DFT results

| Crystal | Symmetry | Method | Result | experiment |
|---|---|---|---|---|
| Cu2 O4 Ta1 | P21/c, no. 14 | DFT-r2SCAN | maximum magnetic moment on an individual atom 0.63 Bohr magnetons; magnetisation μ_0M 0.00 T; ferromagnetic stabilization energy relative to the lowest competing magnetic order -14 meV per magnetic atom | - |
| Al5 As4 P1 | I-4m2, no. 119 | r2SCAN+rVV10 | cell volume per atom 22.2 Å3/atom | - |
| Ni4 Pd6 Te1 | P4/mmm, no. 123 | DFT-r2SCAN | calculated E_gap 0.00 eV | - |
| MgTaSbO6 | P42nm | r2SCAN+rVV10 | calculated E_gap 3.07 eV | - |
| Nb2 O5 Sr2 | P-1, no. 2 | DFT-r2SCAN | net magnetization 0.00 μB/atom | - |
| MnIrSi | Pnma | DFT-r2SCAN | ρ_calc 10.71 g/cm3; energy above the convex hull of competing phases -122 meV/atom; energy of cohesion 5.72 eV/atom; total DOS at the Fermi energy 0.05 per eV per atom | - |
| As1 S3 Sm4 | C2/m, no. 12 | the free ion's multiplets | μ_eff (free f ion, 300 K) 1.6 Bohr magnetons | - |
| lead fluoride (PbF2) | Fm-3m, no. 225 | DFT-r2SCAN | modulus of rigidity 25 GPa; Young's modulus 67 GPa | shear modulus = 22.97 GPa (fluorite, 300 K, Hill average of single-crystal elastic constants, ultrasonic pulse), Young's modulus = 60.6 GPa (β) |